Computed values

When the reaction Si-N + HCl → Si-Cl + H-N of one molecule with one Si-N bond in amorphous hydrogenated silicon carbonitride (a-SiCN:H) containing 39 at.% hydrogen (Si36N22C28H54 model) (one typical 1.77 Å Si–N bond, bonded neighbours: 1 N and 3 C for the target Si, 3 Si for the outgoing N, whose back-bonds lie at 113° and 119° to the bond) is calculated with r2SCAN+rVV10 (remark: the glass is a bond-switching model; the highest of 2 saddles; rough, as the saddle's unstable mode wasn't resolved), the zero-point energy (ZPE) contribution to the transition state energy, referenced to the isolated molecule and the empty glass is 0.12 eV.

We ran HSE06 ΔSCF on r2SCAN geometries on an O atom (neighbours Ga at 1.88 Å (which has 4 O), Ga at 1.90 Å (4 O), In at 2.12 Å (6 O)) in amorphous In-Ga-Zn oxide (In:Ga:Zn = 2:2:1) (defect-free, quenched sample 7) (remark: not checked against measurements; a learned potential made the glass) and found that its O 1s chemical shift in binding energy, referenced to the average of all O sites in the defect-free film is 0.61 eV.

We ran ωB97M-V/C-PCM//B3LYP-D4 on the aqueous cleavage of the Si-C bond of Si(OH)3-CH2OH (a cluster model of a low-k film, as made or after a plasma) by HF2⁻ (associative attack at 1 molar etchant, with 3 more water molecules included explicitly) (remark: this method missed its lab check; B3LYP-D4 and ωB97M-V disagree, so the saddle may be misplaced) and found that its activation free energy at 25 °C (largest rise from the reactants or any earlier minimum) is 141.3 kJ/mol and its log₁₀(k_TST/s⁻¹) per bond (25 °C, [etchant] = 1 M) is -12.0.

When a free-standing 1.55 nm diameter [111] nanowire of RhAl (space group Pm-3m) (74 atoms per repeat, as Al37Rh37) is calculated with DFT (r2SCAN), the mean relative bond-length change Δd/d0 on relaxing the ideal bulk-truncated structure is -0.8 % and the largest center-to-center distance between atoms across the nanowire is 14.3 Å.

We ran PBEsol on r2SCAN+rVV10 geometries on a substrate-free Hf0.5Zr0.5O2 film 8 cation layers thick, cut parallel to the (110) plane of the monoclinic P21/c crystal (38 Å² in-plane cell with alternate Hf and Zr layers, 1 O removed and 1 NH substituted at each of the two surfaces) (remark: not checked against measurements) and found that its E_surf (mean of both faces, relative to the crystal and free NH3 and H2O at 0 K) is 1.91 J/m2, its ΔE vs. bulk m-phase (P21/c) and free NH3 and H2O at 0 K is 567.9 meV per cation, its E(parent bulk) − E(monoclinic P21/c bulk) is 0.1 meV per cation and its surface functionalization energy per O replaced by NH (from the bare film, reactant NH3, byproduct H2O, negative if downhill) is 1.084 eV.

We ran DFT (r2SCAN) on (111) cleavage with Al replacing Si atoms at the fracture plane in Si (space group Fd-3m) (aluminum sheet concentration 1.95/nm², equivalent to 1 in every 4 primitive planar cells, neutral supercell, to be split at an interlayer distance of 2.36 Å, Al in the still intact crystal) (remark: on a k-mesh that may miss the band edges) and found that its theoretical band gap including any defect levels is 0.00 eV.

When the Si-vacancy pair (Si_Ga–V_O) in GaInO4Zn (space group P2/m) (ordered-cation model, O site with local environment Ga×1, In×3, mean 2.15 Å, N↑ − N↓ equivalent to 0 μB at q = +3 and 1 μB at q = +2) is calculated with HISS (remark: one charge is never the lowest (negative U); the pair isn't bound at some charges; from an extrapolated curve; such values missed their lab check), the energy released on relaxing charge state +2 from the equilibrium geometry of charge state +3 to its own is 0.96 eV and the Huang–Rhys factor in charge state +2, starting from the geometry of charge state +3 is 41.

When an O atom (bonded to C, and to Si of the surface) of intact adsorbed hexafluoroacetylacetone (enol) on bare Si0.5Ge0.5(100) slab with surface dimers buckled in a p(2 × 2) pattern (adsorbate coverage of 0.82 per nm²) is calculated with PBEsol ΔSCF on r2SCAN+rVV10 geometries (remark: not checked against measurements; one random arrangement of the alloy), the core-level O 1s binding-energy shift (relative to O bonded to C in gaseous Hhfac) is -1.62 eV.

When Zr-doped wurtzite Al0.75Sc0.25N with Zr on 6.25% of cation sites and charge-compensating vacancies on 2.08% of cation sites ((0001)-oriented film at -1% biaxial strain, single Al32Sc12Zr3N48 special quasirandom structure) is calculated with DFT (LDA) (remark: the same calculation in r2SCAN+rVV10 missed its lab check), the electromechanical coupling factor kt² is 20.6 %.

When neutral aqueous hydrolysis of Sn(OH)3–OSn(OH)3 (a cluster mimicking SnO2) at the Sn–O bond (hydrolysis in pure H₂O, 2 explicit waters in addition to the reactants) is calculated with ωB97M-V/C-PCM//B3LYP-D4 (remark: this method missed its lab check; rough, as its top isn't a saddle; the metal has fewer neighbors than in many solids, so may react far more easily than its film; the metal may hold too few waters; ωB97M-V's barriers on metals are below measured ones; forms with a further bridge, which can be much lower, were left out), the activation free energy at 25 °C (largest rise from the reactants or any earlier minimum) is 48.0 kJ/mol and the decadic logarithm of the Eyring–Polanyi rate per bond in s⁻¹ at 25 °C in neat water is 4.4.

We ran PBEsol on r2SCAN geometries on lead on a zirconium site at an I2-type (0001) stacking fault in Zr (space group P6_3/mmc) (remark: not checked against measurements) and found that its segregation energy at the site closest to the fault plane (negative = bound) is -0.258 eV.

We ran r2SCAN+rVV10//rev-vdW-DF2 on the reaction Ni(CH3C(O)CHC(CH2)O)(acac)* → Ni(acac)* + CH3C(O)CHC(CH2)O* on Si-terminated NiSi2(111) (acac: acetylacetonate) (remark: the same calculation in rev-vdW-DF2 missed its lab check; the barrier may be too low, as DFT didn't follow the whole path; the barrier may be far too high, as the path may not begin at the reactant's lowest pose) and found that its activation energy (Ea) relative to the adsorbed reactant state is 0.63 eV.

We ran DFT (LDA) on beryllium-doped ZrO2, monoclinic P21/c polymorph, 6.25% cation-site substitution, 3.12% of O sites vacant as compensation (relaxed lattice parameters and positions (zero stress), one Zr30Be2O62 SQS, no configurational averaging) (remark: not checked against measurements) and found that its mean high-frequency relative permittivity is 5.08.

We ran scalar-relativistic r2SCAN on the isolated neutral F–Tl diatomic system (lowest of the calculated electronic states) and found that its HOMO energy at 0.6 Å is -3.40 eV, its HOMO energy at 0.7 Å is -3.62 eV, its HOMO energy at 0.8 Å is -3.42 eV, its HOMO energy at 0.9 Å is -3.31 eV, its HOMO energy at 1 Å is -3.23 eV and its HOMO energy at 1.1 Å is -2.85 eV.

When the reaction O-H* + MoOCl4 → O-MoOCl3* + HCl at a full inhibitor layer of acetic acid (bound by AcOH + OH* → C2H3O2* + H2O; 3.4 per nm²) on amorphous SiO2 surface with an OH density of 4.1 nm⁻² (1.45 nm² supercell, gas pressure 10 Pa) is calculated with transition-state theory on rev-vdW-DF2//r2SCAN+rVV10 (remark: not checked against measurements; an unconfirmed saddle; one patch of a glass that a learned potential made; the slab has a lower form; with estimated vibrations), the log10 k_fwd (k_fwd in s⁻¹, adsorbed reactant) at 400 °C is -5.5.

We ran PBEsol on rescaled r2SCAN geometries on F trapped at a vacancy of Ta in Ta2N (space group P-31m) (F next to 3 Ta and 3 N) (remark: not checked against measurements) and found that its Eb of interstitial F to the vacancy (no ZPE, Eb > 0 for attraction) is 2.64 eV and its Eb(F–vacancy) for interstitial F (positive = bound, incl. r²SCAN ZPE) is 2.66 eV.